Q: What does rev-vdW-DF2 give for the band of the bend of OH bonded to Si (mixed with the motion of the slab's own bonds; Si-O stretch of OH bonded to Si; the 2nd highest in wavenumber of 3 such; one mode per cell) at the reacting site before the step O-H* + SiMe2(NMe2)2 → O-SiMe(NMe2)2* + CH4 on amorphous SiO2 with 4.1 OH per nm² (1.5 nm² cell) (remark: such values missed their lab check in r2SCAN+rVV10; one small patch, and a learned potential made the glass; less sure, as it couples to atoms that were held)?
A: The harmonic frequency is 851 1/cm.

Q: What does rev-vdW-DF2 give for the band of the bend of OH bonded to Si (mixed with the antisymmetric Si-N stretch of NH bonded to two Si; Si-O stretch of OH bonded to Si; the higher in wavenumber of 2 such; one mode per cell) at the reacting site after the step O-H* + HfCl4 → O-HfCl3* + HCl on β-Si3N4(0001) with 6.0 OH and 6.0 NH per nm² (1.5 nm² cell) (remark: such values missed their lab check in r2SCAN+rVV10; the product may have lower forms)?
A: The harmonic frequency is 962 1/cm.

Task: estimate the RPBE at r2SCAN's lattice result for Mg on In's site next to P on In's site in zinc-blende InP (F-43m) (charge -1, C1 symmetry, local vibrational mode: the 2nd highest of 14 found about its light atoms) (remark: further local modes may be missing).
Answer: harmonic vibrational frequency (64-site supercell, single k-point) 392 1/cm

Q: What does r²SCAN give for Al on Si's site next to interstitial C in 4H-SiC (P63mc) (4H polytype, charge +3, Cs symmetry, local vibrational mode: the highest of 7 found about its light atoms, an asymmetric C-C-C stretch) (remark: further local modes may be missing)?
A: The harmonic vibrational frequency is 1688 1/cm, the harmonic frequency with ¹³C substituted for ¹²C at the defect C atom is 1645 1/cm and the harmonic frequency with one ¹²C atom 1.32 Å from the defect's C replaced by ¹³C is 1673 1/cm.

Task: estimate the GGA-PBEsol result for the band of the W-O stretch of O bonded to Ga and W (mixed with the Ga-O stretch of O bonded to Ga and W; one mode per cell) at the reacting site after the step O-H* + WF6 → O-WF5* + HF on amorphous InGaZnO4 with 6.9 OH per nm² (1.2 nm² cell) (remark: such values missed their lab check in r2SCAN+rVV10; one small patch, and a learned potential made the glass; the product may have lower forms).
Answer: harmonic frequency 851 1/cm

Task: estimate the r2SCAN+rVV10 result for the band of the symmetric Mo-O stretch of O bonded to Ga and Mo (mixed with the Ga-O stretch of O bonded to Ga and Mo; one mode per cell) at the reacting site after the step MoO2Cl2 → MoO2Cl* + Cl* on bare β-Ga2O3(010) (1.4 nm² cell) (remark: such values missed their lab check in r2SCAN+rVV10; other bonds also changed, which the equation doesn't show; the product may have lower forms).
Answer: harmonic frequency 872 1/cm

Q: What does GGA-PBEsol give for the band of the Si-N stretch of NH2 bonded to Si (2 modes per cell) at the reacting site before the step N-H* + Hf(NEtMe)4 → N-Hf(NEtMe)3* + HNEtMe on Si(100)-2×1 saturated with one NH2 and one H per dimer (NH2 groups aligned on one side of the row) (computational cell 1.2 nm² in area)?
A: The harmonic band position averaged over modes with intensities as weights is 794 1/cm.

Task: estimate the GGA-PBEsol result for the band of the wag of NH2 bonded to Al (mixed with the rock of NH2 bonded to Al; the 2nd highest in wavenumber of 4 such; 2 modes per cell) on AlN(0001) with 0.75 ML NH2 and 0.25 ML NH3 on the top-layer Al atoms (computational cell 1.0 nm² in area) (remark: the slab has an unscreened polarization field).
Answer: harmonic band position averaged over modes with intensities as weights 696 1/cm